Simulation summary

According to LDA, wz-BeO with a cation-site Mg concentration of 50% (no applied stress, one SQS realization with cell contents Be<sub>24</sub>Mg<sub>24</sub>O<sub>48</sub>, uniformly poled (one domain)) (remark: not checked against measurements) has a piezoelectric constant d33 of 25.6 pm/V, a piezoelectric constant d31 of -10.6 pm/V, a piezoelectric constant d15 of -3.0 pm/V and a piezoelectric constant d33,f of a clamped film (along c) of 12.16 pm/V.
At the CCSD(T)//ωB97X-D3(BJ) level, the gas-phase dissociative electron attachment e⁻ + GeF(OH) → GeF + OH⁻ (remark: not checked against measurements) shows a thermochemical threshold energy at 0 K of 2.88 eV.
At the r2SCAN+rVV10//rev-vdW-DF2 level, CH<sub>2</sub>CHCH<sub>2</sub> adsorbed on Ir(111) with a precoverage of 3.7 CH<sub>3</sub>C nm⁻² (cell cross-section 1.61 nm^2) (remark: the same calculation in rev-vdW-DF2 missed its lab check on clean surfaces; the clean surface's cell may differ in width) shows a change in adsorption energy from the clean surface (positive if weaker) of 0.40 eV.
According to HSE06-D3(BJ)//r2SCAN+rVV10, the reaction O-H* + MoO2Cl2 → O-MoO2Cl* + HCl at a full inhibitor layer of acetylacetone (enol) (bound by Hacac + OH* → C5H7O2* + H2O; 3.0 per nm²), less one molecule per cell, on hydroxylated monoclinic ZrO<sub>2</sub> (-111) surface with a bridging OH density of 4.5 nm⁻² (simulation cell cross-section 1.33 nm²) (remark: not checked against measurements; the reference layer relaxed to a lower form) has a reaction energy (from the separated reactants to the separated products) of -1.24 eV.
According to detailed balance with unit sticking on RPBE//rev-vdW-DF2, the AlH<sub>2</sub>F adsorbate on the Al/Ir-terminated IrAl(110) facet (remark: the same calculation in rev-vdW-DF2 missed its lab check on binding energies; a bond is so stretched that an adsorbate may be little more than its pieces) has a log10 of the desorption rate constant in s⁻¹ (200 °C) of -15.5, a log10 of the desorption rate constant in s⁻¹ (300 °C) of -10.0 and a log10 of the desorption rate constant in s⁻¹ (400 °C) of -6.1.
According to r2SCAN-D4//ωB97X-D3(BJ), the gas-phase ion-pair formation e⁻ + EtCp → C7H8⁺ (SMILES CCC1=CC=C[C]1) + H⁻ + e⁻ (parent molecule: ethylcyclopentadienyl radical) (remark: not checked against measurements; a ground state's spin is unsure) has a thermochemical threshold energy at 0 K of 11.89 eV.
According to ωB97M-V//r2SCAN+rVV10, PH3 adsorbed on amorphous Al2O3 with 7.2 OH per nm² (coverage 0.90 per nm², intact) (remark: not checked against measurements; one small patch, and a learned potential made the glass; the surface is metastable, as it has a lower form) has an adsorption energy (negative if bound) of -0.49 eV.
At the detailed balance with unit sticking on optB88-vdW//rev-vdW-DF2 level, CH<sub>3</sub>Cl adsorbed on the (110) facet of Al<sub>3</sub>Ta with Al as the terminating layer (remark: the same calculation in rev-vdW-DF2 missed its lab check on binding energies) shows a log10 of the desorption rate constant in s⁻¹ (200 °C) of 11.0, a log10 of the desorption rate constant in s⁻¹ (300 °C) of 11.5 and a log10 of the desorption rate constant in s⁻¹ (400 °C) of 11.9.